Task: estimate the GGA-PBE result for zinc at the bismuth position (site 1 of 2) in ScBi₂FeO₆ [#146] (1/6 substitution).
Answer: a-axis lattice constant 5.621 Å, c-axis length 14.23 Å, average bond length at the dopant site (6 nearest neighbors) 2.277 Å and volumetric strain based on volume per atom -4.418 %

In experiments on bulk Cu2O (Pn-3m), the band gap is 2.2 eV (0 K).
Task: estimate the HSE03 result for Cu₂O(1 1 1) [#224] (12.4 Å thick).
Answer: calculated lowest direct band-gap energy E_dir 1.523 eV